First-principles data

HSE06 on r²SCAN geometries predicts that an In atom (bonded to 5 O at 2.12 to 2.20 Å) in amorphous In-Zn oxide (In:Zn = 2:1) (defect-free, quenched sample 1) (remark: such values missed their lab check, which had only other elements; a learned potential made the glass) has a nuclear quadrupole interaction constant C_Q(¹¹⁵In) of 246 MHz. r²SCAN-D4//PBE0-D3(BJ) gives the gas-phase reaction SbI2 → SbI + I a bond strength as the dissociation enthalpy at T = 298 K of 201.9 kJ/mol. HSE06-D3(BJ) on r²SCAN+rVV10 geometries predicts that a single H atom on a freestanding 1H-WS₂ monolayer with one S vacancy in the top surface (remark: barely checked against measurements) has an adsorption energy E_ads at the most favourable site (referenced to the free atom, positive means bound) of 2.57 eV and an energy relative to ½ H2 (at its deepest site) of -0.31 eV. HSE06-D3//r²SCAN+rVV10 gives α-cristobalite SiO₂(101) (4.9 single silanols per nm²) with adsorbed GaCl (0.61 intact molecules per nm²) (remark: the same calculation in r2SCAN+rVV10 missed its lab check) a ΔE_ads (negative means binding) of -0.76 eV. r²SCAN gives Nb impurity at the Σ9 (114)[11̄0] symmetric tilt grain boundary in body-centered cubic Mo (most favorable segregation site, 1 solute per 0.84 nm²) a r_min(Nb–Mo) measured from the solute of 2.70 Å, a Bader charge of solute Nb of 0.90 e and a V_Voronoi of the Nb solute of 19.7 Å3. HSE06 on r²SCAN geometries gives a Ga atom (neighbours O at 1.86, 1.89, 2.00, 2.03, 2.08 and 2.24 Å; nearest metal Ga at 2.77 Å; 4.28 Å from the defect) at interstitial H (charge 0; as H on metal; nearest metals Ga at 2.0 Å, Ga at 2.7 Å, Ga at 2.8 Å, Ga at 3.0 Å and Ga at 3.1 Å) in amorphous In-Ga oxide (In:Ga = 1:2) (remark: a learned potential made the glass; this form is never the stable one in HSE06) a s contribution to the local spin moment in the PAW sphere of 0.001 electrons, a p-orbital spin population in the atom's PAW sphere of 0.001 electrons and a d-orbital spin population in the atom's PAW sphere of 0.000 electrons. DD-r²SCAN predicts that interstitial Au in diamond cubic Si in Fd-3m (net spin 0 μB at charge +1 and 1 μB at charge 0) (remark: one charge is never the lowest (negative U)) has a configuration coordinate displacement ΔQ for the +1/0 transition of 16.41 amu^½ Å and a peak atomic displacement for the +1/0 charge-state pair of 1.14 Å. r²SCAN ΔSCF on r²SCAN+rVV10 geometries gives a surface In atom (bonded to 3 O, and to C of the adsorbate; 0.6 Å below the adsorbate-free surface's top heavy atom) beside reacted AlMe3 (split into C2H6Al (on O and Zn) and CH3 (on In)) on clean amorphous InGaZnO₄ (adsorption density 0.86 nm⁻²) (remark: its lab check passed, but had no case like this; one small patch, and a learned potential made the glass; other products may be lower) a ΔBE(In 3d5/2) vs. the substrate peak of -0.31 eV, an In 3d5/2 CLS in the initial-state approximation, relative to the substrate peak of -0.43 eV and a ΔBE_final(In 3d5/2) vs. substrate peak of 0.12 eV.